Simulation summary

Q: What does HISS give for a V_O-Sn_Hf pair in baddeleyite-type hafnium(IV) oxide (on O bonded to 3 Hf at 2.08 Å on average, magnetization 1 μB per cell at charge +1 and 0 μB per cell at charge 0) (remark: one charge is never the lowest (negative U); the host also self-traps holes; such values missed their lab check)?
A: The photon energy of vertical emission on hole capture at charge 0, if radiative is 1.90 eV and the optical ionization energy (vertical) for hole detrapping from charge +1 is 4.88 eV.

Q: What does HSE06 give for the Nb_Si defect in α-quartz silicon(IV) oxide [P3₂21, no. 154] (total spin moment of 0 μB in the +1 charge state and 1 μB in the 0 charge state) (remark: such energies were too low in their lab check)?
A: The vertical emission energy for radiative capture of an electron by the defect in charge state +1 is 1.69 eV, the vertical optical transition energy for electron ionization at q = 0 is 4.60 eV, the photon energy of vertical emission on hole capture at charge 0, if radiative is 3.23 eV and the optical ionization energy (vertical) for hole detrapping from charge +1 is 6.13 eV.

Task: estimate the r2SCAN result for the Irᵢ defect in corundum (aluminum(III) oxide) (total magnetic moment 0 μB for q = +3 and 1 μB for q = +2, metastable configuration at q = +3) (remark: the same atoms are lower as another defect; such energies were too low in their lab check).
Answer: vertical emission energy for radiative capture of an electron by the defect in charge state +3 1.96 eV, vertical optical transition energy for electron ionization at q = +2 5.69 eV, photon energy of vertical emission on hole capture at charge +2, if radiative 1.46 eV and optical ionization energy (vertical) for hole detrapping from charge +3 5.19 eV

Task: estimate the HSE06 result for the Fe_Si defect in diamond cubic elemental silicon [Fd3̄m, no. 227] (total spin moment of 4 μB in the 0 charge state and 5 μB in the -1 charge state) (remark: the spin is unsure; such energies were too low in their lab check).
Answer: vertical emission energy for radiative capture of an electron by the defect in charge state 0 0.66 eV, vertical optical transition energy for electron ionization at q = -1 0.82 eV, photon energy of vertical emission on hole capture at charge -1, if radiative 0.32 eV and optical ionization energy (vertical) for hole detrapping from charge 0 0.48 eV

Q: What does DD-r2SCAN give for the Al_In defect in bixbyite diindium trioxide (In site with O coordination number 6 and average bond distance 2.18 Å, supercell moment 1 μB for charge +1, 0 μB for charge 0, metastable atomic arrangement for charge +1) (remark: such values missed their lab check)?
A: The vertical emission energy for radiative capture of an electron by the defect in charge state +1 is 1.30 eV.

Task: estimate the DD-r2SCAN result for a V_Al-Y_Al pair in w-aluminium nitride (total magnetic moment 1 μB for q = -2 and 0 μB for q = -3, metastable configuration at q = -3) (remark: such values missed their lab check).
Answer: vertical emission energy for radiative capture of an electron by the defect in charge state -2 2.19 eV, vertical optical transition energy for electron ionization at q = -3 4.46 eV, photon energy of vertical emission on hole capture at charge -3, if radiative 2.19 eV and optical ionization energy (vertical) for hole detrapping from charge -2 4.46 eV

Q: What does HISS give for a vacancy of N in beta-Si3N4 [P63/m] (on the N site with 3 Si neighbours at a mean 1.73 Å, net spin 1 μB at charge +2 and 0 μB at charge +1) (remark: one charge is never the lowest (negative U); such values missed their lab check)?
A: The vertical emission energy for radiative capture of an electron by the defect in charge state +2 is 4.14 eV and the optical ionization energy (vertical) for hole detrapping from charge +2 is 2.48 eV.

Q: What does DD-r2SCAN give for the Si_P defect in cubic indium monophosphide [F4̄3m, no. 216] (total spin moment of 1 μB in the 0 charge state and 0 μB in the -1 charge state) (remark: such values missed their lab check)?
A: The vertical emission energy for radiative capture of an electron by the defect in charge state 0 is 1.11 eV and the optical ionization energy (vertical) for hole detrapping from charge 0 is 0.37 eV.

Task: estimate the r2SCAN result for the Te_O defect in monoclinic zirconium(IV) oxide [P2₁/c, no. 14] (on O bonded to 4 Zr at 2.21 Å on average, magnetization 0 μB per cell at charge +4 and 1 μB per cell at charge +3) (remark: it has rearranged away from the named sites; one charge is never the lowest (negative U); such energies were too low in their lab check).
Answer: vertical emission energy for radiative capture of an electron by the defect in charge state +4 0.70 eV and vertical optical transition energy for electron ionization at q = +3 3.35 eV

Q: What does HSE06 give for a vacancy of Zn in InGaZnO4 [P2/m] (with its cations ordered, net spin 1 μB at charge +1 and 0 μB at charge 0) (remark: one charge is never the lowest (negative U); such energies were too low in their lab check)?
A: The vertical emission energy for radiative capture of an electron by the defect in charge state +1 is 0.16 eV, the vertical optical transition energy for electron ionization at q = 0 is 2.99 eV and the optical ionization energy (vertical) for hole detrapping from charge +1 is 2.86 eV.

Q: What does r2SCAN give for Si on Ga's site next to a vacancy of As in zinc-blende GaAs [F-43m] (net spin 1 μB at charge +1 and 0 μB at charge 0) (remark: one charge is never the lowest (negative U); such energies were too low in their lab check)?
A: The vertical emission energy for radiative capture of an electron by the defect in charge state +1 is 0.55 eV and the optical ionization energy (vertical) for hole detrapping from charge +1 is 0.41 eV.

Task: estimate the DD-r2SCAN result for the Cr_Si defect in zinc-blende Si₀.₅Ge₀.₅ (ordered alloy, total magnetic moment 2 μB for q = 0 and 3 μB for q = -1) (remark: may be a broken-symmetry spin state; such values missed their lab check).
Answer: vertical emission energy for radiative capture of an electron by the defect in charge state 0 0.30 eV, vertical optical transition energy for electron ionization at q = -1 0.55 eV, photon energy of vertical emission on hole capture at charge -1, if radiative 0.55 eV and optical ionization energy (vertical) for hole detrapping from charge 0 0.80 eV

Task: estimate the HISS result for Sr on Ga's site in wurtzite GaN [P63mc] (net spin 2 μB at charge +1 and 1 μB at charge 0) (remark: such values missed their lab check).
Answer: vertical emission energy for radiative capture of an electron by the defect in charge state +1 2.66 eV and optical ionization energy (vertical) for hole detrapping from charge +1 1.39 eV

Task: estimate the DD-r2SCAN result for a V_O-V_O pair in β-gallium sesquioxide (first O site 3-coordinate by Ga, mean 1.87 Å, second O site 3-coordinate by Ga, mean 1.87 Å, spin-only moments 1 μB (charge +1) and 0 μB (charge 0), charge +1 in a higher-lying local minimum) (remark: one charge is never the lowest (negative U); the host also self-traps holes; such values missed their lab check).
Answer: photon energy of vertical emission on hole capture at charge 0, if radiative 1.37 eV and optical ionization energy (vertical) for hole detrapping from charge +1 4.22 eV

Task: estimate the DD-r2SCAN result for the F_C defect in 4H-carborundum (quasi-cubic C site, spin moment 1 μB in charge state +2 and 0 μB in charge state +1) (remark: one charge is never the lowest (negative U); such values missed their lab check).
Answer: vertical emission energy for radiative capture of an electron by the defect in charge state +2 1.60 eV, vertical optical transition energy for electron ionization at q = +1 3.38 eV, photon energy of vertical emission on hole capture at charge +1, if radiative 0.12 eV and optical ionization energy (vertical) for hole detrapping from charge +2 1.90 eV

Task: estimate the HISS result for the V_N defect in disilicon dinitride oxide [Cmc2₁, no. 36] (total spin moment of 0 μB in the +1 charge state and 1 μB in the 0 charge state) (remark: the same atoms are lower as another defect; such values missed their lab check).
Answer: vertical emission energy for radiative capture of an electron by the defect in charge state +1 2.37 eV, vertical optical transition energy for electron ionization at q = 0 5.33 eV, photon energy of vertical emission on hole capture at charge 0, if radiative 2.10 eV and optical ionization energy (vertical) for hole detrapping from charge +1 5.06 eV

Task: estimate the HISS result for the Tiᵢ defect in diamond-cubic germanium [Fd3̄m, no. 227] (total spin moment of 2 μB in the +2 charge state and 3 μB in the +1 charge state) (remark: such values missed their lab check).
Answer: vertical emission energy for radiative capture of an electron by the defect in charge state +2 0.68 eV, vertical optical transition energy for electron ionization at q = +1 0.78 eV, photon energy of vertical emission on hole capture at charge +1, if radiative 0.28 eV and optical ionization energy (vertical) for hole detrapping from charge +2 0.39 eV

Q: What does HSE06 give for the Ru_Ga defect in cubic gallium monophosphide (total spin moment of 1 μB in the 0 charge state and 2 μB in the -1 charge state) (remark: the spin is unsure; such energies were too low in their lab check)?
A: The vertical emission energy for radiative capture of an electron by the defect in charge state 0 is 0.69 eV, the vertical optical transition energy for electron ionization at q = -1 is 1.08 eV, the photon energy of vertical emission on hole capture at charge -1, if radiative is 1.18 eV and the optical ionization energy (vertical) for hole detrapping from charge 0 is 1.57 eV.